Computed values

[DFT (r2SCAN)] (0 1 0)-oriented orthorhombic V3W3Cr2 surface (No. 71), 8.5 Å thick: surface energy = 3.22 J/m²
[hybrid DFT (HSE06)] trigonal Sr3Ga3Ge2TaO14 (No. 150), In dopant on a Ge site, sublattice concentration 1/4: theoretical widest gap near the Fermi level = 4.291 eV, theoretical gap between filled and empty levels = 0.527 eV, net spin moment of the cell = 1 μB, largest spin moment on one atom = 0.596 μB
[PBEsol+DMFT] Heusler TiCo2Al (Fm-3m), W substituting for Ti, 1 in 8: largest lasting moment of a d shell in the paramagnet = 0.445 μB, largest instantaneous moment of a d shell = 1.582 μB
[r2SCAN-L] monoclinic W3Mo2S5Se5 (No. 8), 2D sheet, 2 layers thick (remark: doubtful): ionization potential = 5.09 eV
[rVV10] monoclinic Sb2AsS2 (No. 12), 2D sheet, 1 monolayer: electron affinity = 3.68 eV
[WC] tetragonal MgLa2Al7 (No. 115), Pb dopant on an Al site (site 2 of 5), sublattice concentration 1/28: density of states within about 0.4 eV of the Fermi level = 0.479 states/eV per atom
[WC] pyrite-type magnesium dioxide, Au dopant on a Mg site, sublattice concentration 1/16 (remark: doubtful: it includes the strain energy of another functional's geometry): substitution energy = 7.60 eV
[hybrid DFT (HSE06)] (1 0 0)-oriented tetragonal TiMnO4 surface (No. 119), 7.4 Å thick: ionization potential = 7.85 eV
[HISS] B2 ruthenium monosilicide, Pb dopant on a Si site, sublattice concentration 1/16: density of states within about 0.4 eV of the Fermi level = 0.108 states/eV per atom
[DFT (r2SCAN)] Sc2Rh4Zn2B (I4/mmm): energy of formation = -0.78 eV per atom
[hybrid DFT (HSE06)] copper trifluoride, neutral vacant F site in a sheet, 32-atom host supercell (remark: doubtful: two programs disagree under PBEsol): theoretical gap between filled and empty levels = 0.855 eV, net spin moment of the cell = 15 μB, largest spin moment on one atom = 1.285 μB
[r2SCAN+D3(BJ)] monoclinic Nb2MoTe6 (No. 12) (remark: doubtful): density of states within about 0.2 eV of the Fermi level = 0.291 states/eV per atom
[hybrid DFT (HSE06)] orthorhombic TaNbNi2Pt2 (No. 25): density of states within about 0.4 eV of the Fermi level = 0.470 states/eV per atom
[hybrid DFT (HSE06)] monoclinic Tl3In2I5 (No. 12), neutral vacant I site (next to 1 In and 5 Tl), 30-atom host supercell: theoretical widest gap near the Fermi level = 2.066 eV, theoretical gap between filled and empty levels = 0.000 eV
[DFT-PBEsol] rhombohedral cadmium metastannate (No. 161): energy of formation = -1.50 eV per atom
[vdW-DF2] orthorhombic Ta2SnSe4 (No. 44): density of states within about 0.2 eV of the Fermi level = 0.392 states/eV per atom
[DFT-PBEsol] (11-20)-oriented rhombohedral TiMoC surface (No. 160), 6.0 Å thick: density of states within about 0.2 eV of the Fermi level = 0.938 states/eV per atom
[r2SCAN+rVV10] rhombohedral In3Ga2As4Sb (No. 160): volume = 27.1 Å³ per atom
[hybrid DFT (HSE06)] CoCuAl3 (R3m), (11-20) surface, 6.8 Å film: density of states within about 0.2 eV of the Fermi level = 0.303 states/eV per atom, spin polarisation near the Fermi level = 15.70 %, largest spin moment on one atom = 1.917 μB
[hybrid DFT (HSE06)] hexagonal Ti2CoAl3 (No. 194), Ru dopant on a Co site, x_Ru = 25%: density of states within about 0.4 eV of the Fermi level = 0.381 states/eV per atom, spin polarisation near the Fermi level = -0.46 %, net spin moment of the cell = 11.75 μB, largest spin moment on one atom = 1.691 μB
[DFT-PBEsol] Cu2InGaSe2Te2 (C2), (100) surface, 8.8 Å film: electron affinity = 3.95 eV
[DFT-PBEsol] (0 0 1)-oriented B1 strontium sulphide surface, 17.9 Å thick: ionization potential = 4.59 eV
[hybrid DFT (HSE06)] (1 0 0)-oriented tetragonal Sr2RuCuO6 surface (No. 87), 5.2 Å thick: theoretical band gap = 1.18 eV
[hybrid DFT (HSE06)] (10-10)-oriented hexagonal Ti6CoS2 surface (No. 189), 5.8 Å thick: theoretical band gap = 0.00 eV
[PBEsol+DMFT] cubic ordered W0.75Mo0.25 (No. 225), Ta dopant on a W site (next to 8 W), sublattice concentration 1/24: largest lasting moment of a d shell in the paramagnet = 0.036 μB, largest instantaneous moment of a d shell = 1.715 μB
[hybrid DFT (HSE06)] cubic Ag4TeO4S (No. 198), As dopant on a S site, sublattice concentration 1/4 (remark: doubtful: the cell isn't fully relaxed): substitution energy = 2.46 eV
[DFT-PBEsol] Pb6Se5Te (P-3m1) (remark: without LO-TO splitting): top optical phonon = 144 cm⁻¹
[hybrid DFT (HSE06)] rhombohedral La3Pt4 (No. 148): density of states within about 0.4 eV of the Fermi level = 0.419 states/eV per atom
[MS0] hexagonal CaLa2Ag6 (No. 191), neutral interstitial Ag, 27-site supercell, all Δμ = 0 relative to the elemental phases (remark: doubtful: it includes the strain energy of another functional's geometry): defect formation energy = 0.25 eV
[PET-MAD-S 1.6 (machine-learned potential)] AuSb (Fm-3m), neutral Ar interstitial, 32-atom cell, Sb-rich: defect formation energy = 2.12 eV
[hybrid DFT (HSE06)] (1 0 0)-oriented orthorhombic CoNi3Cu2 surface (No. 31), 3.7 Å thick (remark: doubtful): spin polarisation near the Fermi level = -7.54 %
[OFR2] tetragonal Rh2Pd (No. 139), Ni dopant on a Rh site, sublattice concentration 1/18 (remark: doubtful: it includes the strain energy of another functional's geometry): substitution energy = 0.12 eV